Simulation summary

SrBeSbH in P3m1
functional: perturbation theory for phonon-assisted absorption (PBEsol, moved to HSE06's band edges)
coefficient of phonon-mediated optical absorption at photon energies slightly above the gap: 288.7 per cm
indirect (phonon-assisted) absorption coefficient 0.2 eV above the bandgap at 10 K: 148.2 per cm